Simulation summary

r2SCAN predicts that MgSnN2 (Pna21) has a powder d of 2.28 pm/V, a largest d with pump and harmonic polarised alike of 3.69 pm/V and a Miller ratio of 0.025 pm/V.

r2SCAN predicts that Ge1 O4 Sn1 (I41md) has a powder d of 0.09 pm/V, a largest d with pump and harmonic polarised alike of 0.21 pm/V and a Miller ratio of 0.003 pm/V.

r2SCAN gives the Zr-Pd-Bi compound Zr3Pd4Bi4 (I-42m) a powder d of 373 pm/V, a largest d with pump and harmonic polarised alike of 510 pm/V and a Miller ratio of 0.049 pm/V.

r2SCAN predicts that Ba1 Ge2 P2 (P42mc) has a powder d of 41.7 pm/V, a largest d with pump and harmonic polarised alike of 79.4 pm/V and a Miller ratio of 0.044 pm/V.

r2SCAN predicts that MgCd4S5 (I-4) has a powder d of 8.90 pm/V, a largest d with pump and harmonic polarised alike of 12.2 pm/V and a Miller ratio of 0.135 pm/V.

r2SCAN gives As1 Ca2 Mg1 P1 (Cmc21) a powder d of 4.86 pm/V, a largest d with pump and harmonic polarised alike of 8.63 pm/V and a Miller ratio of 0.018 pm/V.

r2SCAN predicts that P2 S6 Ti1 (Fdd2) has a powder d of 27.7 pm/V, a largest d with pump and harmonic polarised alike of 43.8 pm/V and a Miller ratio of 0.297 pm/V.

r2SCAN gives Mg3CdSe4 (magnesium cadmium selenide) (P-43m) a powder d of 6.07 pm/V, a largest d with pump and harmonic polarised alike of 8.29 pm/V, a refractive index of 2.166 and a Miller ratio of 0.121 pm/V.

r2SCAN predicts that Ag2 Ba1 Se4 Si1 (I-42m) has a powder d of 8.41 pm/V, a largest d with pump and harmonic polarised alike of 11.5 pm/V and a Miller ratio of 0.047 pm/V.

r2SCAN predicts that O5 Se1 W1 (Cc) has a powder d of 10.7 pm/V, a largest d with pump and harmonic polarised alike of 18.9 pm/V and a Miller ratio of 0.267 pm/V.

r²SCAN+U predicts that InTiF5 (indium titanium fluoride) (Immm) has a powder d of 0.00 pm/V and a largest d with pump and harmonic polarised alike of 0.00 pm/V.

r2SCAN predicts that Ga2 Se3 Te1 Zn1 (P1) has a powder d of 42.0 pm/V, a largest d with pump and harmonic polarised alike of 65.9 pm/V and a Miller ratio of 0.159 pm/V.

r2SCAN predicts that CsErSiS4 (P212121) has a powder d of 0.59 pm/V, a largest d with pump and harmonic polarised alike of 0.81 pm/V and a Miller ratio of 0.016 pm/V.

r2SCAN predicts that B8O (Cm) has a powder d of 4.79 pm/V, a largest d with pump and harmonic polarised alike of 7.94 pm/V and a Miller ratio of 0.031 pm/V.

r2SCAN gives Sr4GeTe5 (I4) a powder d of 20.9 pm/V, a largest d with pump and harmonic polarised alike of 33.2 pm/V and a Miller ratio of 0.110 pm/V.

r2SCAN predicts that Pr(HCO2)3 (R3m) has a powder d of 1.72 pm/V, a largest d with pump and harmonic polarised alike of 2.47 pm/V and a Miller ratio of 0.247 pm/V.